formula; space group; functional; volume [Å³/atom]
C9H8N3O5SV; P21/m; r2SCAN+rVV10; 10.2